First-principles data

TiTaGe2 [Pmmm, No. 47] by BLYP => electronic density of states near the Fermi level (within about 0.2 eV) 0.583 states/eV per atom, mean Fermi velocity ⟨v_F⟩ 4.855 10⁵ m/s
LiRuIn2 [Fm-3m, No. 225] by GGA-PBEsol => electronic density of states near the Fermi level (within about 0.2 eV) 0.488 states/eV per atom, mean Fermi velocity ⟨v_F⟩ 6.525 10⁵ m/s, directionally averaged bare plasma frequency 6.000 eV, ⟨ρλ⟩ (orientational average) 9.847 10⁻¹⁶ Ω m²
TiSeTe [P-3m1, No. 164], lattice fixed to that of HfSeTe by r²SCAN+rVV10 (remark: doubtful) => electronic density of states near the Fermi level (within about 0.2 eV) 0.444 states/eV per atom
TiRuCN [I-4m2, No. 119] by BLYP => electronic density of states near the Fermi level (within about 0.2 eV) 0.716 states/eV per atom
Ag3BiS4 [I-42m, No. 121], lattice fixed to that of Ag3BiSe4 by GGA-PBEsol => electronic density of states near the Fermi level (within about 0.2 eV) 0.739 states/eV per atom
CoAl7 [Fm-3m], on the lattice of CoPd7 by HSE => electronic density of states near the Fermi level (within about 0.2 eV) 0.376 states/eV per atom, largest local spin magnetic moment μ_spin 1.970 μ_B
face-centered cubic Pt, (111) in-plane biaxial strain of +2.25% by HSE => electronic density of states near the Fermi level (within about 0.2 eV) 1.210 states/eV per atom, mean Fermi velocity ⟨v_F⟩ 5.629 10⁵ m/s
Ga4N3As [P3m1, No. 156], (10-10) in-plane biaxial strain of +1.5% by r²SCAN+D3(BJ)-ATM => electronic density of states near the Fermi level (within about 0.2 eV) 0.093 states/eV per atom, mean in-plane normal stress in the tension-positive convention 3.776 GPa
W3VC4 [P-6m2, No. 187] by HSE => electronic density of states near the Fermi level (within about 0.2 eV) 0.262 states/eV per atom
Nb2Cr3Mo [R-3m, No. 166] by MN15-L => electronic density of states near the Fermi level (within about 0.2 eV) 1.131 states/eV per atom
Ni2CuSn [P6_3/mmc, No. 194] by LAK => electronic density of states near the Fermi level (within about 0.2 eV) 0.636 states/eV per atom
PtAu [P6_3/mmc, No. 194] by HISS => electronic density of states near the Fermi level (within about 0.2 eV) 0.351 states/eV per atom, mean Fermi velocity ⟨v_F⟩ 9.926 10⁵ m/s